a-SiO2 (4.1 Si-CH3/nm²), reaction MoCl5 → MoCl4(CH3)* + Cl* (in which the surface's Si-C bond parts, with what it took from the surface in brackets), 1.45 nm² cell
functional: r2SCAN+rVV10
remark: may include the release of crowding strain; one patch of a glass that a learned potential made; the slab may have a lower form
length of the new Cl-Si bond in the product: 2.05 Å

Al7BN8 in Cm, As replacing Al (As_Al), an ordered alloy, on the 4b site with 4 N neighbours at a mean 1.90 Å, in the growth that favours it most, with chemical potentials relative to the elements of 0 eV for As and -2.23 eV for Al
functional: r2SCAN with HSE06 band edges
remark: the host itself is unstable; the chemical potentials are unsure; not checked against measurements
formation energy with Fermi level at valence band top (charge +2): -2.62 eV
formation energy with Fermi level at valence band top (charge +1): 0.84 eV
formation energy with Fermi level at valence band top (charge 0): 3.72 eV
formation energy with Fermi level at valence band top (charge -1): 8.14 eV
formation energy with Fermi level at valence band top (charge -2): 12.32 eV
formation energy with Fermi level in mid gap: 2.47 eV

(CH3)2NNH2 adsorbed on Mo(110) precovered with 1.8 CH2CHCHCH2 per nm², 1.12 nm² cell
functional: rev-vdW-DF2
net Bader charge on the adsorbate: -0.03 e
work function change on adsorption: -0.95 eV
highest harmonic wavenumber of the adsorbate: 3286 cm-1

gadolinium- and cerium-doped Pca2_1 Hf0.5Zr0.5O2 with the two dopants on 6.25% and 3.12% of the cation sites respectively and 1.56% of the O sites vacant for charge compensation, stress-free, one quasi-random Zr15Hf14Gd2CeO63 cell, single domain, axis 1 the long one and 3 along the polarization as counted from fluorite
functional: PBEsol
remark: not checked against measurements
elastic constant C11: 351 GPa
elastic constant C22: 367 GPa
elastic constant C33: 364 GPa
elastic constant C23: 126 GPa
elastic constant C13: 119 GPa
elastic constant C12: 144 GPa

reaction Ru(chd)(CO)3* + O* → Ru(chd)(CO)2* + CO2* on Ru(0001), chd: 1,3-cyclohexadiene
functional: rev-vdW-DF2
remark: this method missed its lab check; only an estimate, as no saddle converged
activation barrier from the separately adsorbed reactants: 1.57 eV

SiMe(NMe2)3 adsorbed on bare Cu(111), coverage 1.14 per nm², intact
functional: rev-vdW-DF2
remark: the same calculation in r2SCAN+rVV10 missed its lab check
adsorption energy (negative if bound): -0.66 eV

amorphous In-Zn-O with In:Zn = 1:2, O atom (bonded to 2 In and 2 Zn at 1.96 to 2.26 Å), defect-free, quenched sample 2
functional: HSE06 on r2SCAN geometries
remark: such values missed their lab check; a learned potential made the glass
quadrupole coupling C_Q of ¹⁷O: -3.29 MHz

gas-phase dissociation Ru(CO)3(NCMe) → Ru(CO)3 + MeCN, NCMe: acetonitrile
functional: ωB97M-V//ωB97X-D3(BJ)
remark: not checked against measurements
bond dissociation energy at 0 K: 1.35 eV

F in an interstitial site at the commensurate NiAl(110)/3C-SiC(111) interface with Si termination on the SiC side, most stable site, one solute atom per 1.16 nm², matched at 10:14 surface cells, rotated by 10.9°, SiC strained by 1.4% and -0.6%
functional: r2SCAN
remark: an idealized interface, with no sites tried inside the SiC
shortest F-Si distance from the solute: 1.69 Å
shortest F-Al distance from the solute: 1.74 Å
Bader charge of the F solute: -1.00 e
Voronoi volume of the F solute: 11.9 Å³

4H-CSi in P63mc, native C interstitial (C_i), net spin 0 μB at charge +2 and 1 μB at charge +1
functional: HSE06
remark: such values missed their lab check
relaxation energy (charge +2, from the geometry of charge +1): 0.54 eV
Huang Rhys factor (charge +2, from the geometry of charge +1): 8.5
effective phonon energy (charge +2, along the +2/+1 configuration coordinate): 58 meV
relaxation energy (charge +1, from the geometry of charge +2): 0.53 eV
Huang Rhys factor (charge +1, from the geometry of charge +2): 8.0
effective phonon energy (charge +1, along the +2/+1 configuration coordinate): 60 meV

gas-phase dissociative ionization e⁻ + WO2(OiPr)2 → WO2(OiPr) + OiPr⁺ (rearranged) + 2 e⁻
functional: B2GP-PLYP-D3(BJ)//ωB97X-D3(BJ)
remark: not checked against measurements
thermochemical threshold energy at 0 K: 10.54 eV

amorphous In-Zn-O with In:Zn = 1:3, O atom (bonded to 1 In and 3 Zn at 1.96 to 2.12 Å), defect-free, quenched sample 4
functional: HSE06 on r2SCAN geometries
remark: such values missed their lab check; a learned potential made the glass
quadrupole coupling C_Q of ¹⁷O: -3.07 MHz